formula & space group & case & functional & remark & result \\
\hline
In-Ga-Zn oxide (amorphous, 1:3:2 metal atomic ratio) & - & O atom (bonded to 1 In, 1 Ga and 1 Zn; 3.94 Å from the defect) at an O vacancy (charge +2; the missing O was bonded to 2 Ga; nearest metals Ga at 1.6 Å, Ga at 2.7 Å, Zn at 2.8 Å, Ga at 3.1 Å and In at 3.5 Å) & LAK on r2SCAN geometries & such values missed their lab check; a learned potential made the glass; includes a lasting rearrangement of the glass & nuclear quadrupole coupling constant C_Q of ¹⁷O -3.97 MHz \\
TiSi & Pnma & Br migration by the interstitial mechanism, at rest Br takes a site of Si and pushes that atom out, in the slowest direction, along [001] & PBEsol + harmonic transition-state theory on rescaled r2SCAN geometries and vibrations & not checked against measurements; the lowest interstitial has a host atom off its site, which may take a high barrier to reach; in the undisturbed crystal it would dissolve less, bind to vacancies more strongly and perhaps move faster; the small cell strains the interstitial, raising its energy; the small cell strains the saddle, raising its energy; one saddle of the network is mostly a move of host atoms, with an assumed prefactor; most of the impurity would be trapped at vacancies, so a measured diffusivity would be lower; reaching this path from the most stable site may cost more & log10 of the diffusion coefficient in m²/s at 100 °C -30.4; log10 of the diffusion coefficient in m²/s at 400 °C -19.9; log10 of the diffusion coefficient in m²/s at 800 °C -15.1; apparent activation energy of the diffusion coefficient at 400 °C 1.73 eV; log₁₀[D₀/(m² s⁻¹)] at 400 °C -7.0 \\
alpha-AlF$_3$(11-20) & - & reaction Al* + 3 F* + 2 HNMe2(g) → Al vacancy + AlF(NMe2)2(g) + 2 HF(g) at a top Al atom (originally bonded to 5 F), 1.39 nm² supercell & rev-vdW-DF2//r2SCAN+rVV10 & r2SCAN+rVV10 missed its lab check on which materials etch & total reaction energy per atom removed 5.43 eV \\
N(CH$_3$)$_2$ adsorbed on the (110) facet of tetragonal-phase MoSi$_2$ terminated by molybdenum and silicon & - & - & rev-vdW-DF2 & - & d$_{min}$(N–Mo), adsorbate N to surface Mo 2.02 angstrom; r$_{max}$(C–H), adsorbate-internal bonds 1.11 angstrom; d_C–N of the adsorbed species 1.45 angstrom \\
α-cristobalite SiO$_2$ (101) with silanol number α$_{OH}$ = 4.9 nm⁻² (single silanols) & - & O atom (in C2H6ClO3Si; bonded to 2 O) of the adsorbed product of the step O-SiMe2Cl* + O3 → O-SiMeCl(OOOMe)* (earlier: SiMe2Cl2 binds at O-H and loses Cl as HCl), θ = 0.61 nm⁻² & r2SCAN+rVV10 & the product may have lower forms & minimum bond distance r$_{min}$(O–O) 1.42 angstrom; maximum O–O bond length 1.46 angstrom; vertical offset Δz from the highest non-H atom of the pre-adsorption surface 2.3 angstrom \\
N vacancy in the interfacial region of pseudomorphic Al$_{0.5}$Ga$_{0.5}$N on GaN(0001) & - & 3.5-Å depth in Al$_{0.5}$Ga$_{0.5}$N relative to interface 1, where Al$_{0.5}$Ga$_{0.5}$N meets the (0001) Ga-face of GaN, 2 bonds to Al and 2 to Ga & HISS & one site in one model; a metastable level in HSE06; the same calculation in HSE06 missed its lab check & (+3/+2) charge transition level above the VBM of GaN 1.17 eV; (+2/+1) charge transition level above the VBM of GaN 1.00 eV \\
the aqueous cleavage of the Si-N bond of Si(NH2)F2-NHSiH3 (a cluster model of silicon nitride) by water (helped by NH3) & - & 3 further explicit waters, etchant at 1 mol/L, associative path & ωB97M-V/C-PCM//B3LYP-D4 & this method missed its lab check & free energy of the pre-reaction complex with respect to the isolated reactants at 25 °C 32.7 kJ/mol; free energy of TS1 (Si–O formation with H transfer) relative to the isolated reactants at 25 °C 49.3 kJ/mol; free energy of intermediate 1 (adduct) at 25 °C with respect to the separated reactants -5.0 kJ/mol; free energy of the hydrogen-transfer transition state TS2 with respect to the isolated reactants at 25 °C 0.8 kJ/mol; ΔG(IM2) relative to isolated reactants (adduct, T = 25 °C) -23.8 kJ/mol; relative Gibbs energy of the third transition state (Si-O bond formation, 25 °C, separated reactants = 0) 18.0 kJ/mol \\
amorphous AlOF & - & ligand transfer F* + Si(CH3)4 → CH3* + SiF(CH3)3, which hands CH3 to a top Al atom (originally bonded to 4 F and 2 O), 1.39 nm² supercell & r2SCAN+rVV10 & one site of one small amorphous model; the ligand ends on another atom; the starting site has a lower form & C–Al interatomic distance in the final state for the intended bonding pair 2.87 angstrom \\
reaction O2* → 2 O* on Si-terminated HfSi(210) (axes b < c < a) & - & - & rev-vdW-DF2 & it probably has a faster way to split; the saddle is mainly another motion than the bond's breaking & O···O distance in the TS, breaking bond 1.45 angstrom; imaginary frequency of the transition state (magnitude, rigid slab) 117 cm⁻¹; net Bader charge on the adsorbate in the activated complex -1.18 e; zero-point energy correction to the forward activation energy -0.01 eV \\
amorphous Ga-Zn mixed oxide with a molar Ga-to-Zn ratio of 2:1 & - & O atom (neighbours Ga at 1.90 Å (which has 4 O), Ga at 1.91 Å (4 O), Zn at 1.97 Å (4 O), Zn at 2.14 Å (5 O)), undefected host, quenched structure no. 6 & HSE06 ΔSCF on r2SCAN geometries & not checked against measurements; a learned potential made the glass & O 1s binding energy relative to the average for oxygen in the defect-free film 0.77 eV \\
InMe3 adsorbed on GaAs(100)-(2×2), ending in As-S pairs & - & coverage 0.78 per nm², reacted: split into InC2H6 (on As and S) and CH3 (on As), 1 In-C bond opened & HSE06-D3//r2SCAN+rVV10 & not checked against measurements; other products may be lower & energy change on reactive adsorption of the gas-phase molecule (negative if exothermic) -2.19 eV \\
transfer of one chlorine atom from AlCl3* to the surface, leaving AlCl2*, on RhAl(110) (Al/Rh-terminated, 3.0 preadsorbed CH2CHCH2/nm²) & - & 1.01 nm² of surface per periodic cell & harmonic transition-state theory on r2SCAN+rVV10//rev-vdW-DF2 & the same calculation in rev-vdW-DF2 missed its lab check on clean surfaces' barriers; may be too fast, as any rise to the separated fragments isn't counted & log₁₀ of the forward rate constant k$_f$ (s⁻¹) at 200 °C 5.3; log₁₀ of the forward rate constant k$_f$ (s⁻¹) at 300 °C 6.6; log₁₀ of the forward rate constant k$_f$ (s⁻¹) at 400 °C 7.6; log10 of the unblocked reaction probability per gas-surface encounter at 300 °C (no blocking by the layer) 0.0 \\
orthorhombic zirconium disilicide & #63 & Mg diffusing by the vacancy mechanism, Si-site substitution with a V_Si partner, c < a < b setting & optB86b-vdW on r2SCAN geometries & not checked against measurements & E$_b$(solute–vacancy), with E$_b$ > 0 for attraction -0.13 eV \\
CH$_2$CCHC(ads) → CHCCHC(ads) + H(ads) on the Ir(100) surface & - & - & optB88-vdW//rev-vdW-DF2 & the same calculation in rev-vdW-DF2 missed its lab check & E$_a$ from the adsorbed reactant 0.17 eV \\
hydroxylated wurtzite ZnO(0001) with a bridging OH density of 5.6 × 10¹⁴ cm⁻² & - & surface Zn atom (bonded to 3 O, and to N of the adsorbate; 1.4 Å below the adsorbate-free surface's top heavy atom; one of 2 alike) beside intact adsorbed N2H4, θ = 0.92 nm⁻² & PBEsol ΔSCF on r2SCAN+rVV10 geometries & the slab has an unscreened polarization field; the slab's own field lowers the top's lines by roughly 0.2 eV against the substrate's; its calibration, in a metal, may not carry over; a bond of the surface opens & Zn 2p3/2 core-level binding energy (CLBE, from the surface's pre-adsorption vacuum level, aligned to one measured peak) 1024.45 eV \\
InGaZnO$_4$ quenched into the amorphous state at 3 K ps⁻¹ & - & O atom (bonded to 1 In and 2 Ga; 2.68 Å from the defect) at interstitial H (charge +1; as a hydroxyl; nearest metals Ga at 2.2 Å, Zn at 2.4 Å, Zn at 2.4 Å, Zn at 2.5 Å and In at 2.7 Å) & LAK on r2SCAN geometries & such values missed their lab check; a learned potential made the glass & nuclear quadrupole coupling constant C_Q of ¹⁷O 5.38 MHz \\